DFT results

formula, case, functional, remark, result
"free-standing ZrO2 slab (parent phase: polar orthorhombic Pca21, orientation: (100), cation layers: 3)", "polar c axis, bare surfaces", HSE06 on r2SCAN+rVV10 geometries, not checked against measurements; it may have no barrier to the lower form; only metastable; the k-mesh can miss a band edge, "ionisation potential referenced to the higher of the two faces' vacuum levels 8.13 eV; ionization energy of the surface with the lower vacuum level 7.86 eV; electron affinity referenced to the higher of the slab's two vacuum levels 3.42 eV; electron affinity (E_vac − EC), lower-E_vac surface 3.15 eV"
"free-standing GeO2 in the rutile structure (P42/mnm, (101) slab, thickness = 6 cation layers)", "lattice relaxed parallel to the surface, original as-cut areas, both faces bare", r2SCAN+rVV10, the same calculation in HSE06 missed its lab check; the k-mesh can miss a band edge, ionization energy from the bulk VBM averaged over both surfaces 7.98 eV